According to detailed balance with unit sticking on rev-vdW-DF2, SiCl₃F adsorbed on the (131) surface of C54-phase TiSi₂ with mixed Si/Ti termination (lattice parameters a < b < c) (remark: this method missed its lab check on binding energies) has a log10(k_des/s⁻¹) at 200 °C of 9.0, a log10(k_des/s⁻¹) at 300 °C of 10.2 and a log10(k_des/s⁻¹) at 400 °C of 11.0.
According to detailed balance with unit sticking on optB88-vdW//rev-vdW-DF2, CH₃NH₂ adsorbate on Ni₂Al₃(101̄1), Al-terminated (remark: the same calculation in rev-vdW-DF2 missed its lab check on binding energies) has a log10(k_des/s⁻¹) at 200 °C of 3.4, a log10(k_des/s⁻¹) at 300 °C of 5.6 and a log10(k_des/s⁻¹) at 400 °C of 7.1.
According to detailed balance with unit sticking on rev-vdW-DF2, a SiBr₃Cl surface species on ScSi(010) with Sc and Si in the topmost layer (axis lengths c < a < b) (remark: this method missed its lab check on binding energies) has a log10(k_des/s⁻¹) at 200 °C of -17.7, a log10(k_des/s⁻¹) at 300 °C of -11.8 and a log10(k_des/s⁻¹) at 400 °C of -7.8.
According to detailed balance with unit sticking on r2SCAN+rVV10//rev-vdW-DF2, BF₃_ads on platinum (111) (remark: the same calculation in rev-vdW-DF2 missed its lab check on binding energies) has a log10(k_des/s⁻¹) at 200 °C of 11.5, a log10(k_des/s⁻¹) at 300 °C of 11.9 and a log10(k_des/s⁻¹) at 400 °C of 12.2.
At the detailed balance with unit sticking on RPBE//rev-vdW-DF2 level, AlH₂(CH₃) on the Al-terminated (110) surface of D0₂₃ ZrAl₃ (remark: the same calculation in rev-vdW-DF2 missed its lab check on binding energies) shows a log10(k_des/s⁻¹) at 200 °C of -0.3, a log10(k_des/s⁻¹) at 300 °C of 2.8 and a log10(k_des/s⁻¹) at 400 °C of 4.9.
According to detailed balance with unit sticking on optB88-vdW//rev-vdW-DF2, Ni(iPr-amd)2 adsorbed on Al-terminated NiAl(100) (iPr-amd: N,N'-diisopropylacetamidinate) (remark: the same calculation in rev-vdW-DF2 missed its lab check on binding energies; an adsorbed state has a lower form, perhaps behind a barrier; some starts fell apart, so it may be short-lived) has a log10(k_des/s⁻¹) at 200 °C of 4.7, a log10(k_des/s⁻¹) at 300 °C of 7.2 and a log10(k_des/s⁻¹) at 400 °C of 9.0.
At the detailed balance with unit sticking on rev-vdW-DF2 level, MoCl₄* on tetragonal MoSi₂(110) (Mo/Si termination) (remark: this method missed its lab check on binding energies) shows a log10(k_des/s⁻¹) at 200 °C of -34.6, a log10(k_des/s⁻¹) at 300 °C of -25.4 and a log10(k_des/s⁻¹) at 400 °C of -18.9.
At the detailed balance with unit sticking on optB88-vdW//rev-vdW-DF2 level, Co/Si-terminated CoSi₂(110) with adsorbed SiI₃CH₂CHCH₂ (remark: the same calculation in rev-vdW-DF2 missed its lab check on binding energies) shows a log10(k_des/s⁻¹) at 200 °C of 1.6, a log10(k_des/s⁻¹) at 300 °C of 4.9 and a log10(k_des/s⁻¹) at 400 °C of 7.1.
According to detailed balance with unit sticking on optB88-vdW//rev-vdW-DF2, N2 adsorbed on Al/Cu-terminated θ-CuAl2(101) (remark: the same calculation in rev-vdW-DF2 missed its lab check on binding energies) has a log10(k_des/s⁻¹) at 200 °C of 12.0, a log10(k_des/s⁻¹) at 300 °C of 12.1 and a log10(k_des/s⁻¹) at 400 °C of 12.1.
According to detailed balance with unit sticking on rev-vdW-DF2, HfCp2Cl2 adsorbed on Si-terminated HfSi(210) (axes b < c < a) (remark: this method missed its lab check on binding energies) has a log10(k_des/s⁻¹) at 200 °C of -2.0, a log10(k_des/s⁻¹) at 300 °C of 1.5 and a log10(k_des/s⁻¹) at 400 °C of 3.8.
According to detailed balance with unit sticking on r2SCAN+rVV10//rev-vdW-DF2, MoH2Cp2 adsorbed on Mo(110) (remark: the same calculation in rev-vdW-DF2 missed its lab check on binding energies; an adsorbate's ring lies on the surface, and has nearly left its metal; some starts fell apart, so it may be short-lived) has a log10(k_des/s⁻¹) at 200 °C of -36.9, a log10(k_des/s⁻¹) at 300 °C of -27.4 and a log10(k_des/s⁻¹) at 400 °C of -20.7.
According to detailed balance with unit sticking on rev-vdW-DF2, Si/Ti-terminated Ti₅Si₃(0001) with adsorbed CO (remark: this method missed its lab check on binding energies; the program warned about an electronic state) has a log10(k_des/s⁻¹) at 200 °C of -10.8, a log10(k_des/s⁻¹) at 300 °C of -6.0 and a log10(k_des/s⁻¹) at 400 °C of -2.7.